| Compound | Symmetry | System | Theory | Remark | Result |
|---|---|---|---|---|---|
| cubic titanium hydride | - | - | PBEsol | - | density of states within about 0.2 eV of the Fermi level 0.564 states/eV per atom; mean Fermi velocity 1.948 10⁵ m/s |
| Sn8AuCu | C222, #21 | - | PBEsol | doubtful | density of states within about 0.2 eV of the Fermi level 0.458 states/eV per atom |
| TaZrGe2 | Pmmm, #47 | on the lattice of ZrTaSi2 | PBEsol+SOC | - | density of states within about 0.2 eV of the Fermi level 0.504 states/eV per atom |
| WTaCAl | R3m, #160 | - | PBE | - | density of states within about 0.2 eV of the Fermi level 0.743 states/eV per atom; mean Fermi velocity 3.814 10⁵ m/s; elastic constant C11 314.2 GPa; elastic constant C12 98.77 GPa; elastic constant C13 131.1 GPa; elastic constant C33 341.7 GPa |